Computed values

compound  symmetry  case  method  remark  relaxed work of separation W_sep (both surfaces combined) [J/m²]
Rh  Fm-3m  brittle cleavage along a (111) sheet of Ti solutes occupying Rh lattice sites, Γ_Ti = 4.0 nm⁻² (1 per 4 primitive 2D cells), cell charge q = 0, cleaved between atomic planes spaced by 2.19 Å  DFT (r2SCAN)  not checked against measurements; r2SCAN probably overstates the clean faces' magnetism  4.77